* Ru(0001) (clean surface), Ga atom (in C2H5Ga; bonded to C, and to 3 Ru of the surface) of reacted GaEt3 (split into C2H5Ga (on Ru) and 2 × C2H5 (on Ru)), coverage 0.99 × 10¹⁴ cm⁻²: r2SCAN+rVV10 (remark: other products may be lower) bond length Ga-C 1.97 Å, shortest bond length Ga-Ru (to the surface) 2.50 Å, longest bond length Ga-Ru (to the surface) 2.58 Å, height above the adsorbate-free surface's top heavy atom 2.0 Å
* an O vacancy in a stack of amorphous Al2O3 between Pt(111) electrodes, 3.2 Å from the electrode's outer plane at interface 1, in the amorphous Al2O3, at a site bonded to 3 Al, 9.9×10¹³ per cm²: DFT-PBEsol (remark: one site in one model; the defect moves or rebonds away from this site) number of Bader electrons that the electrode gains from the defect 1.17
* cubic scandium trialuminide (Al3Sc) [Pm-3m, No. 221], chromium-on-scandium substitution: r2SCAN + defect scattering theory (remark: not checked against measurements) residual resistivity in the dilute limit 13.8 μΩ cm per at.%
* the sublimation 2 ZrF4(s) → Zr2F8(g), framework structure, space group P42/m, 8 formula units per primitive cell: rev-vdW-DF2 (remark: this method missed its lab check on differences between like compounds; probably too high, as the crystal has no thermal expansion or disorder) sublimation entropy at 298 K and 1 bar 309 J/(mol K)
* free pair of neutral selenium and cesium atoms, lowest state found, referenced to the free atoms: scalar-relativistic ωB97M-V (remark: not checked against measurements) interaction energy (0.3 Å apart) 10864.5 eV, interaction energy (0.35 Å apart) 7401.3 eV, interaction energy (0.4 Å apart) 5123.6 eV, interaction energy (0.45 Å apart) 3617.7 eV, interaction energy (0.5 Å apart) 2647.7 eV, interaction energy (0.6 Å apart) 1523.9 eV
* coherently strained Cu on Rh(110), 3-monolayer film: r2SCAN+rVV10 (remark: the slab's magnetism may be an artefact) work function 4.54 eV, shortest distance from the first layer to substrate Rh 2.59 Å, Bader charge per atom of the first layer 0.13 e, magnitude of the top layer's Hirshfeld spin moment per atom 0.00 μB, top layer's d-band centre relative to the Fermi level -2.22 eV
* HfZrO4 [Pc], Ga on Hf's site, net spin 2 μB at charge +1 and 1 μB at charge 0, in a metastable form at charge +1: DFT-HSE06 (remark: the same atoms are lower as another defect; the host also self-traps holes; from an extrapolated curve; such barriers missed their lab check, and real ones can be far lower) classical capture barrier from the configuration-coordinate curves (hole capture at charge 0) 0.08 eV, Marcus capture barrier (hole capture at charge 0) 0.09 eV
* α-gallium sesquioxide [R-3c, No. 167], magnesium interstitial defect: DD-RSH-CAM + a hydrogenic model with r2SCAN's band mass (remark: a lower state may be missing; the host's gap may be too wide; this method missed its lab check) transition level above valence band (+2/+1) 5.83 eV, transition level below conduction band (+2/+1) 0.07 eV, transition level above valence band (+1/0) 5.89 eV, transition level below conduction band (+1/0) 0.02 eV
* bare Ir(111), ordered monolayer of the phosphonic acid C12H27O3P (R-PO(OH)2 → RPO3H* + ½ H2, R = dodecyl), 4.49 molecules per nm², 2 per cell: optB88-vdW on rev-vdW-DF2 geometries (remark: not checked against measurements; noisy by about 0.05 eV) work function of the uncoated surface 5.77 eV
* Al7BN8 [Cm], Mg on B's site, an ordered alloy: r2SCAN with HSE06 band edges + a polaron self-interaction correction (remark: such peaks were too low in GaN; this method missed its lab check on levels) emission peak if radiative (electron capture at charge 0) 3.67 eV
* bare Co(0001), surface Co atom (bonded to 9 Co, and to 2 O of the adsorbate; 0.2 Å above the adsorbate-free surface's top heavy atom) beside reacted H2O2 (split into 2 × OH (on Co)), coverage 1.19 per nm²: r2SCAN on r2SCAN+rVV10 geometries (remark: other products may be lower) Bader charge of Co (ground state) 0.38 e, Bader charge of Co (with the core hole, counting its charge) 0.22 e, local spin moment of Co (ground state) 1.99 μB, local spin moment of Co (with the core hole) 0.69 μB
* hydroxylated monoclinic HfO2 (-111) facet with 2.3 terminal OH and 2.3 μ-OH groups per nm², surface Hf atom (bonded to 7 O, and to F of the adsorbate; 1.9 Å below the adsorbate-free surface's top heavy atom) beside reacted ClF3 (split into ClF2 (on Hf) and F (on Hf)), coverage 0.76 × 10¹⁴ cm⁻²: r2SCAN ΔSCF on r2SCAN+rVV10 geometries (remark: its lab check passed, but had no case like this; other products may be lower; less sure for a transition metal in a compound) core-level Hf 4f7/2 binding-energy shift (relative to the substrate's own line) 0.61 eV, initial-state part of the Hf 4f7/2 shift (relative to the substrate's own line) 0.56 eV, final-state (screening) part of the Hf 4f7/2 shift (relative to the substrate's own line) 0.05 eV
* aluminium arsenide (AlAs), nitrogen interstitial defect: DFT-r2SCAN Bader charge of the N atom (defect charge +1) -1.98 e, Bader charge of the N atom (defect charge 0) -2.01 e, Bader charge of the N atom (defect charge -1) -1.98 e, Bader charge of the N atom (defect charge -3) -2.45 e
* amorphous In-Ga-Zn oxide (In:Ga:Zn = 2:1:2), O atom (bonded to 2 In and 1 Ga; 2.67 Å from the defect) at interstitial H (charge +1; as a hydroxyl; nearest metals In at 2.6 Å, In at 2.7 Å, Zn at 2.7 Å, Zn at 2.8 Å and Zn at 3.0 Å): LAK on r2SCAN geometries (remark: such values missed their lab check; a learned potential made the glass) quadrupole coupling C_Q of ¹⁷O 5.42 MHz
* the gas-phase ion-pair formation e⁻ + WHF → WF⁺ + H⁻ + e⁻: r2SCAN-D4//ωB97X-D3(BJ) (remark: not checked against measurements) thermochemical threshold energy at 0 K 10.47 eV
* amorphous Ga-Zn oxide (Ga:Zn = 2:1), O atom (bonded to 2 Ga and 1 Zn; to 1 Ga and 2 Zn without the defect; 2.89 Å from the defect) at interstitial H (charge -1; as a hydroxyl; nearest metals Zn at 2.6 Å, Zn at 2.6 Å, Zn at 2.6 Å, Zn at 2.7 Å and Zn at 2.7 Å): DFT-r2SCAN (remark: not checked against measurements; a learned potential made the glass; metals trap two of the electrons, and in HSE06 such forms are almost never as stable as charge +1; includes a lasting rearrangement of the glass; without the cell's charged background, about 0.2 eV higher per unit of positive charge; with the core hole its sign may differ) initial-state O 1s binding-energy shift (relative to its element's mean in the defect-free film) -0.36 eV, initial-state O 1s binding-energy shift (relative to the same atom without the defect) 0.14 eV
* glassy InGaZnO4, In atom (bonded to 6 O; 4.00 Å from the defect) at interstitial H (charge -1; as H on metal; nearest metals In at 1.7 Å, Ga at 1.9 Å, Ga at 2.9 Å, In at 3.4 Å and In at 3.5 Å): LAK on r2SCAN geometries (remark: such values missed their lab check, which had only other elements; a learned potential made the glass; usually not the lowest form at this charge) quadrupole coupling C_Q of ¹¹⁵In -168 MHz
* Cu(111) (clean surface), C atom (in C2H5S; bonded to 2 H, C and S) of the adsorbed product of the step EtSH → SEt* + H* (EtSH dissociates at a bond to H), coverage 1.14 × 10¹⁴ cm⁻²: PBEsol ΔSCF on r2SCAN+rVV10 geometries (remark: not checked against measurements; the product may have lower forms) core-level C 1s binding-energy shift (relative to C bonded to 2 H, C and S in gaseous EtSH, after adding the adsorbate-free surface's work function) -2.08 eV
* the Al vacancy on Al/Hf-terminated CrB-type HfAl(001), ideal cut: RPBE (remark: not checked against measurements; this ideal face wouldn't be stable in equilibrium) effective formation energy (against the bulk, stoichiometric crystal at 300 °C) 0.77 eV
* gaseous Sr(iPr-amd)2, iPr-amd: N,N'-diisopropylacetamidinato: PBE0-D3(BJ) dipole moment 0.02 D, HOMO energy -5.23 eV, calculated HOMO-LUMO gap 4.73 eV, zero-point energy 1276.1 kJ/mol, standard entropy at 298 K 769 J/(mol K), harmonic wavenumber of the strongest infrared band 1556 cm-1
* Gd-doped monoclinic ZrO2 (P21/c) with Gd on 6.25% of cation sites and charge-compensating vacancies on 1.56% of O sites, in-plane lattice fixed to the polar phase's (001) plane at +1% biaxial strain, most stable orientation of this phase, one Zr30Gd2O63 special quasirandom structure: DFT (LDA) (remark: not checked against measurements) shortest edge of the pseudocubic cell 5.093 Å, middle edge of the pseudocubic cell 5.233 Å, longest edge of the pseudocubic cell 5.268 Å
* amorphous Ga-Zn oxide (Ga:Zn = 5:1), Zn atom (neighbours O at 1.96, 1.96, 2.02 and 2.11 Å; nearest metal Ga at 2.88 Å; 4.61 Å from the defect) at an O vacancy (charge +1; the missing O was bonded to 2 Ga and 1 Zn; nearest metals Ga at 1.5 Å, Zn at 2.3 Å, Ga at 2.4 Å, Ga at 3.0 Å and Zn at 3.5 Å): DFT-r2SCAN (remark: not checked against measurements; a learned potential made the glass; the isotropic part lacks core polarization; this form is never the stable one in HSE06) isotropic ⁶⁷Zn hyperfine coupling 8.0 MHz, principal ⁶⁷Zn hyperfine value (smallest in size) 7.0 MHz, principal ⁶⁷Zn hyperfine value (middle in size) 7.7 MHz, principal ⁶⁷Zn hyperfine value (largest in size) 9.2 MHz
* OH-terminated amorphous SiO2 (4.1 OH nm⁻²), reaction OH* + nPrCOOH → C4H7O2* + H2O (nPrCOOH = butanoic acid), in-plane cell area 1.45 nm²: HSE06-D3(BJ)//r2SCAN+rVV10 (remark: r2SCAN+rVV10 missed its lab check on barriers; one patch of a glass that a learned potential made; the slab has a lower form) activation barrier (from the adsorbed state) 1.14 eV, transition-state energy (relative to the separated reactants) -0.22 eV
* B1-phase AlN with Ca occupying 16.7% and Ta occupying 8.33% of cation sites, relaxed lattice parameters and positions (zero stress), one Al36Ca8Ta4N48 SQS, no configurational averaging: DFT-r2SCAN (remark: not checked against measurements) lattice constant a 4.260 Å